Computed values

When Pt6GeSb [I4mm] is calculated with DFT (PBE), the formation energy from the elements is -0.18 eV atom⁻¹. When Ti2CrN3 [No. 164] is calculated with PET-OMat-S (machine-learned potential), the formation energy from the elements is -1.33 eV atom⁻¹. When GaSc2N3 [No. 156] is calculated with PET-MAD-S 1.6 (machine-learned potential), the formation energy from the elements is -1.47 eV atom⁻¹. When SnSi2Ge3 [No. 21] is calculated with optB88-vdW (remark: doubtful: it includes the strain energy of another functional's geometry), the formation energy from the elements is 0.08 eV atom⁻¹.